rhombohedral RbYIn₂Br₆ (space group R3) by r²SCAN+rVV10 (remark: doubtful) -> conduction-band effective mass 2.22 m_e
tetragonal Cd₂Zn₂SeTe₃ (space group P4̄m2) by DFT (PBEsol) -> harmonic average of the effective mass of holes over crystal directions 0.152 m_e, isotropic shear modulus μ (Hill approximation) 17.85 GPa, modulus of elasticity (Hill average) 47.66 GPa, single-crystal elastic constant C11 77.09 GPa, single-crystal elastic constant C12 26.58 GPa
trigonal Cr₄ZrSe₈ (space group P3̄m1), +2.25% (0001) biaxial strain by DFT (PBEsol) -> cell volume per atom 20.0 Å3/atom
rhombohedral In₂Al₅P₃As₄ (space group R3m), under 4 GPa by SCAN -> conduction-band effective mass 0.33 m_e